rhombohedral MgZn6O7 (space group R3m) (under biaxial strain of +2% in the (0001) plane) was studied in SevenNet-0+D3(BJ) (machine-learned potential), where its E_strain equals 6.844 meV/atom and its mean biaxial stress (tension positive) equals 4.473 GPa.
Within MACE-MPA-0 (machine-learned potential), orthorhombic Pb3Si5 (space group Pmm2) (+1% axial strain in the [100] direction) is found to have an E_strain of 0.340 meV/atom and a uniaxial stress (tension positive) of 0.401 GPa.
Within DFT (PBEsol), tetragonal Ga2AlN3 (space group I-4m2) (under +3% shear between [100] and [001]) is found to have an E_strain of 4.964 meV/atom and a shear stress σs of 4.793 GPa.
Within MACE-MPA-0 (machine-learned potential), In4Al2P3Sb3 (space group P3m1) (+2.25% uniaxial strain along [0001]) is found to have an E_strain of 3.272 meV/atom and a uniaxial stress (tension positive) of 1.575 GPa.
Within PET-OMat-S (machine-learned potential), Mo2Re (space group Fmmm) (+2% biaxial strain in the (001) plane, other dimensions held) is found to have an E_strain of 22.71 meV/atom and a mean biaxial stress (tension positive) of 11.10 GPa.
Within MACE-MPA-0 (machine-learned potential), rhombohedral CdCuO2 (space group R3m) (uniaxial [0001] strain of +1%, laterally clamped) is found to have an E_strain of 0.759 meV/atom and a uniaxial stress (tension positive) of 1.706 GPa.
Within PET-OMat-S (machine-learned potential), cubic barium stannate (space group Pm-3m) (-0.75% axial strain in the [110] direction) is found to have an E_strain of 0.578 meV/atom and a uniaxial stress (tension positive) of -1.665 GPa.
Within MACE-MPA-0+D3(BJ) (machine-learned potential), tetragonal bismuth oxybromide (-0.75% axial strain in the [100] direction) is found to have an E_strain of 0.323 meV/atom and a uniaxial stress (tension positive) of -0.674 GPa.
Within GFN1-xTB (tight binding), orthorhombic Co3NiSi8 (space group Cmmm) (-1% axial strain in the [100] direction) is found to have an E_strain of 0.600 meV/atom and a uniaxial stress (tension positive) of -1.043 GPa.
orthorhombic MoGeSi (space group Cmcm) (under biaxial strain of +2% in the (010) plane, other dimensions fixed) was studied in DFT (PBE), where its E_strain equals 15.06 meV/atom and its mean biaxial stress (tension positive) equals 8.123 GPa.
hexagonal LuGaO3 (space group P63/mmc) (under biaxial strain of +1% in the (0001) plane, other dimensions fixed) was studied in TPSS (remark: doubtful), where its E_strain equals 2.465 meV/atom and its mean biaxial stress (tension positive) equals 3.732 GPa.
Within PET-OMat-S (machine-learned potential), PbFCl-type samarium oxychloride (under biaxial strain of +1.6% in the (110) plane, other dimensions fixed) is found to have an E_strain of 4.834 meV/atom and a mean biaxial stress (tension positive) of 2.526 GPa.
TiWRu2 (space group P4/mmm) (-1.5% biaxial strain in the (001) plane) was studied in MACE-MPA-0 (machine-learned potential), where its E_strain equals 8.428 meV/atom and its mean biaxial stress (tension positive) equals -6.354 GPa.
Within DFT (PBEsol), orthorhombic scandium tantalate (ScTaO4) (space group Cmc21) (-1.5% axial strain in the [010] direction) is found to have an E_strain of 0.731 meV/atom and a uniaxial stress (tension positive) of -1.119 GPa.
Within PBE+D3(BJ), hexagonal ordered W0.5Mo0.5Se2 (space group P-6m2) (under biaxial strain of +2.4% in the (0001) plane) is found to have an E_strain of 15.07 meV/atom and a mean biaxial stress (tension positive) of 4.987 GPa.
Co3Zn2O8 (space group P63mc) (+1% biaxial strain in the (0001) plane) was studied in SevenNet-0+D3(BJ) (machine-learned potential), where its E_strain equals 1.200 meV/atom and its mean biaxial stress (tension positive) equals 1.892 GPa.
Within PET-OMat-S+D3(BJ) (machine-learned potential), trigonal ordered WS0.75Se1.25 (space group P3m1) (under biaxial strain of +3% in the (0001) plane) is found to have an E_strain of 24.92 meV/atom and a mean biaxial stress (tension positive) of 6.719 GPa.
Within SevenNet-l3i5 (machine-learned potential), orthorhombic ScZrVMn (space group Pmmm) (under +2.25% shear between [100] and [010]) (remark: not the ground state) is found to have an E_strain of 0.576 meV/atom and a shear stress σs of 0.470 GPa.
zinc blende aluminum phosphide (space group F-43m) (under biaxial strain of +1.2% in the (110) plane) was studied in TPSS, where its E_strain equals 3.257 meV/atom and its mean biaxial stress (tension positive) equals 2.106 GPa.
Within DFT (PBE), monoclinic ordered Hf0.25Ti0.75O2 (space group C2/m) (under biaxial strain of +3.6% in the (001) plane) is found to have an E_strain of 27.44 meV/atom and a mean biaxial stress (tension positive) of 11.04 GPa.
orthorhombic indium(I) iodide (InI) (space group Cmcm) (-1.6% axial strain in the [010] direction) was studied in DFT (PBEsol), where its E_strain equals 1.005 meV/atom and its uniaxial stress (tension positive) equals -0.585 GPa.
Within MACE-MPA-0 (machine-learned potential), monoclinic TiNbMoSi6 (space group P2) (under biaxial strain of +2.25% in the (001) plane) is found to have an E_strain of 21.10 meV/atom and a mean biaxial stress (tension positive) of 10.12 GPa.
diamond (carbon) (under biaxial strain of -0.75% in the (111) plane) was studied in DFT (PBEsol), where its E_strain equals 2.868 meV/atom and its mean biaxial stress (tension positive) equals -9.903 GPa.
Within DFT (PBE), rhombohedral Sn3PO4F3 (space group R3) (+0.8% axial strain in the [1-100] direction) is found to have an E_strain of -0.065 meV/atom and a uniaxial stress (tension positive) of 0.140 GPa.